Calculated properties

We ran DFT (LDA) on a sheet of Hf3SSe3Te2 (Cm) (1 layer) and found that its mean density of states in a window of roughly ±0.2 eV centred on E_F is 0.163 states/eV per atom.